First-principles data

MgSnSe₂ in P6̄m2, No. 187 / DFT (PBEsol) / second-order elastic constant C33 112.5 GPa / second-order elastic constant C44 17.47 GPa / VRH Poisson's ratio 0.398
AmBi in R3̄m, No. 166 / r2SCAN meta-GGA / second-order elastic constant C33 51.21 GPa / second-order elastic constant C44 34.37 GPa / highest Γ-point phonon frequency of the simulation cell 102.3 cm⁻¹ / maximum local spin moment 6.494 μB / VRH Poisson's ratio 0.321 / v_L (polycrystal) 2.452 km/s
ScRhGaAl₄ in P4/mmm, No. 123 / r2SCAN meta-GGA / second-order elastic constant C33 205.6 GPa / second-order elastic constant C44 73.61 GPa / VRH Poisson's ratio 0.232 / v_L (polycrystal) 6.636 km/s / v_t (polycrystal) 3.922 km/s / Debye temperature Θ_D from the average sound velocity 505.6 K
ZnSe in P6₃/mmc, No. 194 / optB88-vdW / second-order elastic constant C33 128.8 GPa / second-order elastic constant C44 8.35 GPa / VRH Poisson's ratio 0.396; vs experimental value: ZnSe (sphalerite, F-43m): Poisson's ratio 0.28 (CVD material)
Cd₃HgS₃Se in P4/mmm, No. 123 / DFT (PBEsol) / second-order elastic constant C33 144.6 GPa / second-order elastic constant C44 28.94 GPa / VRH Poisson's ratio 0.319 / v_L (polycrystal) 4.166 km/s / v_t (polycrystal) 2.146 km/s / Debye temperature Θ_D from the average sound velocity 261.0 K
NaSc₂SbO₆ in R3, No. 146, on the lattice of NaSc2BiO6 / DFT (PBEsol) / second-order elastic constant C33 175.3 GPa / second-order elastic constant C44 50.56 GPa / VRH Poisson's ratio 0.267 / v_L (polycrystal) 6.491 km/s / v_t (polycrystal) 3.661 km/s / Debye temperature Θ_D from the average sound velocity 519.1 K
Mn₂N in P6₃/mmc, No. 194 / HISS / second-order elastic constant C33 760.4 GPa / second-order elastic constant C44 186.8 GPa / VRH Poisson's ratio 0.199 / v_L (polycrystal) 8.377 km/s / v_t (polycrystal) 5.138 km/s / Debye temperature Θ_D from the average sound velocity 824.4 K
RbLiZnTe₂ in I4̄m2, No. 119 / DFT-LDA / second-order elastic constant C33 47.16 GPa / second-order elastic constant C44 15.79 GPa / VRH Poisson's ratio 0.266 / v_L (polycrystal) 3.268 km/s / v_t (polycrystal) 1.846 km/s / Debye temperature Θ_D from the average sound velocity 204.1 K
Al₄MnPd₅ in P4/mmm, No. 123 / DFT (PBEsol) (remark: not the ground state) / second-order elastic constant C33 189.6 GPa / second-order elastic constant C44 90.20 GPa / maximum local spin moment 3.934 μB / VRH Poisson's ratio 0.368 / v_L (polycrystal) 5.320 km/s / v_t (polycrystal) 2.427 km/s
Y₄BiS₃ in I4/mmm, No. 139 / HSE06 hybrid DFT / second-order elastic constant C33 217.1 GPa / second-order elastic constant C44 26.20 GPa / VRH Poisson's ratio 0.281 / v_L (polycrystal) 4.925 km/s / v_t (polycrystal) 2.718 km/s / Debye temperature Θ_D from the average sound velocity 313.9 K
LiGeBiSe3 in P3m1 / DFT-LDA / second-order elastic constant C33 70.69 GPa / second-order elastic constant C44 27.59 GPa / VRH Poisson's ratio 0.260 / v_L (polycrystal) 3.654 km/s / v_t (polycrystal) 2.080 km/s / Debye temperature Θ_D from the average sound velocity 244.1 K
RbRhS₂ in R3m, No. 160, on the lattice of CsRhS2 / DFT (PBEsol) / second-order elastic constant C33 80.79 GPa / second-order elastic constant C44 22.31 GPa / VRH Poisson's ratio 0.259 / v_L (polycrystal) 4.450 km/s / v_t (polycrystal) 2.538 km/s / Debye temperature Θ_D from the average sound velocity 301.2 K
Pd5Sn2 in P4/mmm / HSE06 hybrid DFT / second-order elastic constant C33 193.8 GPa / second-order elastic constant C44 79.39 GPa / VRH Poisson's ratio 0.336 / v_L (polycrystal) 4.561 km/s / v_t (polycrystal) 2.269 km/s / Debye temperature Θ_D from the average sound velocity 293.6 K
SrCdSSe in R3m, No. 160 / DFT (PBEsol) / second-order elastic constant C33 86.09 GPa / second-order elastic constant C44 24.21 GPa / VRH Poisson's ratio 0.338 / v_L (polycrystal) 4.096 km/s / v_t (polycrystal) 2.024 km/s / Debye temperature Θ_D from the average sound velocity 233.2 K
Ta₄Au in I4/m, No. 87 / DFT (PBEsol) / second-order elastic constant C33 266.6 GPa / second-order elastic constant C44 80.42 GPa / VRH Poisson's ratio 0.357 / v_L (polycrystal) 4.129 km/s / v_t (polycrystal) 1.946 km/s / Debye temperature Θ_D from the average sound velocity 251.0 K
ZrP2O6H2 in P-3m1 / rev-vdW-DF2 / second-order elastic constant C33 20.01 GPa / second-order elastic constant C44 12.17 GPa / VRH Poisson's ratio 0.239
La₂Au₆Tl in P3̄m1, No. 164, on the lattice of La2Au6Al / HSE06 hybrid DFT / second-order elastic constant C33 159.0 GPa / second-order elastic constant C44 40.97 GPa / VRH Poisson's ratio 0.420 / v_L (polycrystal) 3.176 km/s / v_t (polycrystal) 1.181 km/s / Debye temperature Θ_D from the average sound velocity 143.0 K
Hf₂TaWS₈ in P3m1, No. 156 / r2SCAN+rVV10 / second-order elastic constant C33 43.20 GPa / second-order elastic constant C44 14.07 GPa / VRH Poisson's ratio 0.209
Ta₂V₃W in R3̄m, No. 166 / HSE06 hybrid DFT / second-order elastic constant C33 383.0 GPa / second-order elastic constant C44 103.3 GPa / VRH Poisson's ratio 0.319 / v_L (polycrystal) 5.463 km/s / v_t (polycrystal) 2.814 km/s / Debye temperature Θ_D from the average sound velocity 377.4 K
LuCdSn2 in P4/nmm / DFT (PBEsol) / second-order elastic constant C33 100.5 GPa / second-order elastic constant C44 40.57 GPa / VRH Poisson's ratio 0.282 / v_L (polycrystal) 3.502 km/s / v_t (polycrystal) 1.929 km/s / Debye temperature Θ_D from the average sound velocity 224.5 K
TaCo₂Al₅ in I4/mmm, No. 139 / HSE06 hybrid DFT / second-order elastic constant C33 282.9 GPa / second-order elastic constant C44 121.0 GPa / VRH Poisson's ratio 0.201 / v_L (polycrystal) 6.947 km/s / v_t (polycrystal) 4.251 km/s / Debye temperature Θ_D from the average sound velocity 587.9 K
BiCsSe₂ in R3̄m, No. 166, on the lattice of SmCsSe2 / DFT (PBEsol) / second-order elastic constant C33 62.91 GPa / second-order elastic constant C44 24.39 GPa / VRH Poisson's ratio 0.270 / v_L (polycrystal) 3.125 km/s / v_t (polycrystal) 1.753 km/s / Debye temperature Θ_D from the average sound velocity 181.1 K
Pt₂Cu₂Ga in R3̄m, No. 166 / DFT (PBEsol) / second-order elastic constant C33 304.7 GPa / second-order elastic constant C44 40.42 GPa / VRH Poisson's ratio 0.363 / v_L (polycrystal) 4.337 km/s / v_t (polycrystal) 2.010 km/s / Debye temperature Θ_D from the average sound velocity 281.9 K
Ni₅CdP in P4/mmm, No. 123, on the lattice of Ni5InP / DFT (PBEsol) / second-order elastic constant C33 266.7 GPa / second-order elastic constant C44 72.64 GPa / VRH Poisson's ratio 0.332 / v_L (polycrystal) 5.672 km/s / v_t (polycrystal) 2.843 km/s / Debye temperature Θ_D from the average sound velocity 414.6 K